Within r2SCAN+SOC, Sr4Pd8Bi3Sb (#42) (-3% biaxial strain in the (010) plane) is found to have a DOS near E_F (about ±0.4 eV) of 0.451 states/eV per atom. Within r²SCAN, In2HfBr2I4 (C2/m) is found to have a calculated band gap of 2.25 eV. bismuth oxysulphide (Bi2O2S) (#58) (+1.5% biaxial strain in the (100) plane, other dimensions held) was studied in HSE, where its calculated band gap equals 1.73 eV. SeTe (C2/m) (+2% biaxial strain in the (001) plane) was studied in HSE06+D3(BJ), where its DOS near E_F (about ±0.2 eV) equals 0.245 states/eV per atom and its avg. Fermi velocity v_F equals 9.065 10⁵ m/s. Ag3AlGa2S6 (P31c) was studied in HSE, where its calculated E_g^dir equals 2.308 eV. BiMoN3 (#40) was studied in GGA-PBEsol, where its CBM effective mass equals 0.39 mₑ. LaWO4 (C2/c) was studied in vdW-DF2, where its DOS near E_F (about ±0.4 eV) equals 0.465 states/eV per atom. Cs2Au2HfSe4 (#21) (on the lattice of Cs2Ag2HfSe4) was studied in PET-OMat-S (machine-learned potential), where its G_H equals 11.61 GPa, its Young's modulus E in the Hill approximation equals 28.81 GPa, its Voigt-Reuss-Hill Poisson ratio ν_VRH equals 0.240, its polycrystalline longitudinal sound velocity equals 2.304 km/s, its transverse sound velocity v_t of the polycrystalline aggregate equals 1.347 km/s and its elastic-constant Debye temperature T_D equals 138.3 K.